| crystal | space group | method | remark | energy relative to the I-4m2 order [meV/atom] |
|---|---|---|---|---|
| C1 Cr1 Hf1 N1 | Imma | r²SCAN+rVV10 | doubtful: it includes the strain energy of another functional's geometry | -9.802 |
| CsLiCdSe2 | P2/m | HSE06 hybrid DFT | - | 11.34 |
| Ge2 La1 Pd1 Pt1 | C2 | HSE03 | doubtful: it includes the strain energy of another functional's geometry | 0.955 |
| Cd1 Na1 Rb1 Te2 | P2/m | HSE06 hybrid DFT | doubtful: it includes the strain energy of another functional's geometry | -18.20 |
| Co1 Pd1 Si2 Zr1 | C2 | GAM | doubtful: it includes the strain energy of another functional's geometry | -23.88 |
| SrMgZnSi2 | P42/mmc | PET-OMat-S (machine-learned potential) | - | 2.261 |
| Cu1 Ge2 Mn1 Sr1 | C2 | HSEsol | not the ground state; doubtful: it includes the strain energy of another functional's geometry | 71.59 |
| P1 S2 Sc4 Si1 | Cmme | BEEF-vdW | doubtful: it includes the strain energy of another functional's geometry | 1.882 |